compound  symmetry  case  method  remark  result
monoclinic La3SbO3  C2/m, No. 12  evaluated at temperature T = 600 K  DFT (r2SCAN)  -  size of cubic forces relative to harmonic forces in per cent for classical thermal motion 23; four-phonon share of heat-carrying phonon scattering in per cent 12; percentage contribution of tunneling to thermal conductivity 22
orthorhombic NaGaCl4  P2_12_12_1, No. 19  -  r²SCAN+rVV10  -  cell volume per atom 25 Å3/atom
monoclinic Na4FePtO6  C2, No. 5  evaluated at temperature T = 300 K  r²SCAN+U  -  50% quantile of the κ_L-weighted phonon frequency distribution 76 cm⁻¹; 90% quantile of the κ_L-weighted phonon frequency distribution 197 cm⁻¹
monoclinic InSiTe3  C2/m, No. 12  evaluated at temperature T = 600 K  r²SCAN+rVV10  -  phonon frequency at 50% of cumulative κ_lat (grain size 100 nm) 31 cm⁻¹; phonon frequency at 90% of cumulative κ_lat (grain size 100 nm) 63 cm⁻¹
HoAgTe2  P-421m  -  r²SCAN+rVV10 and r²SCAN  -  electron Fröhlich parameter α_e 0.742; e⁻ polaron binding energy 13 meV; electron effective mass including polaronic renormalisation 0.39 m_0; hole Fröhlich coupling constant 0.789; hole polaron binding energy 14 meV; hole-polaron mass m_pol 0.47 m_0
CrSnO2  P63/mmc  -  r²SCAN+U  without LO-TO splitting  highest-frequency Γ mode without LO–TO splitting 591 cm⁻¹
tetragonal BaSr3Bi2O  I4mm, No. 107  mobile electrons  r²SCAN + spin-orbit coupling  The undoped crystal's own electrons and holes change the coefficient by 10 μV/K or more up to 10¹⁸ per cm³ at 900 K, and the second set's often at heavier doping and lower temperature too. Those values hang on the gap, and on giving electrons and holes the same relaxation time. r2SCAN usually makes a gap too narrow. HSE06 gives these bands a gap of 0.68 eV  Seebeck coefficient at 600 K and a carrier concentration of 1e+18 cm⁻³ -411 μV K⁻¹; Seebeck coefficient at 600 K and a carrier concentration of 1e+19 cm⁻³ -230 μV K⁻¹; Seebeck coefficient at 600 K and a carrier concentration of 1e+20 cm⁻³ -89 μV K⁻¹
Cr2S3  P21/m  at 300 K  DFT (r2SCAN)  -  phonon frequency at 50% of cumulative κ_lat (grain size 100 nm) 98 cm⁻¹; phonon frequency at 90% of cumulative κ_lat (grain size 100 nm) 187 cm⁻¹
trigonal SrZrTeO6  P312, No. 149  evaluated at temperature T = 300 K  DFT (r2SCAN)  -  50% quantile of the κ_L-weighted phonon frequency distribution 65 cm⁻¹; 90% quantile of the κ_L-weighted phonon frequency distribution 170 cm⁻¹
monoclinic BiTeS  C2/m, No. 12  -  r²SCAN+rVV10  -  theoretical E_gap with SO coupling 0.00 eV
orthorhombic NiRu3Al4  Pmmm, No. 47  -  DFT (r2SCAN)  -  Drude plasma energy 5.4 eV; Fermi-surface rms of the electron group velocity 0.53 ×10⁶ m/s; ω_log 23 meV; Allen–Dynes root-mean-square phonon frequency ω_2 27 meV; λ⟨ω²⟩ 170 meV²; median phonon energy weighted by α²F(ω)/ω 22 meV
triclinic MnAl2SeS3  P1, No. 1  -  r²SCAN and HSE06  signs depend on the cell's orientation  piezoelectric charge coefficient d31 -1.3 pC/N; piezoelectric charge coefficient d32 2.4 pC/N; piezoelectric charge coefficient d33 -1.1 pC/N; piezoelectric charge coefficient d34 0.4 pC/N; piezoelectric charge coefficient d35 -0.7 pC/N; piezoelectric charge coefficient d36 7.1 pC/N
chalcopyrite CdSiAs2  I-42d, No. 122  p-type conduction  HSE06 + spin-orbit coupling  -  Seebeck coefficient at 300 K and a carrier concentration of 1e+18 cm⁻³ 352 μV K⁻¹; Seebeck coefficient at 300 K and a carrier concentration of 1e+19 cm⁻³ 187 μV K⁻¹; Seebeck coefficient at 300 K and a carrier concentration of 1e+20 cm⁻³ 101 μV K⁻¹; Seebeck coefficient at 300 K and a carrier concentration of 1e+21 cm⁻³ 51 μV K⁻¹
BaMoF6  P-1  -  r²SCAN+U  without LO-TO splitting  highest-frequency Γ mode without LO–TO splitting 609 cm⁻¹
orthorhombic CuAl  Pmma, No. 51  -  DFT (r2SCAN)  -  avg. on-site spring constant k of Cu 87 N/m; avg. on-site spring constant k of Al 126 N/m
monoclinic Sr2Cu(AsO4)2  C2/m, No. 12  -  DFT (r2SCAN)  -  constant-volume specific heat (Cv, 298 K) 0.476 J g⁻¹ K⁻¹